Q: What does LAK on r2SCAN geometries give for F-43m GaAs with [Zr_Ga] = 1.4×10²¹ cm⁻³ (6.25% of Ga sites) (periodically repeated neutral dopants, lattice constants fixed at the undoped r2SCAN values, no SOC) (remark: not checked against measurements)?
A: The share of the conduction band edge on Zr is 0.2 % and the spin splitting of the conduction band edge (minority minus majority) is 0.011 eV.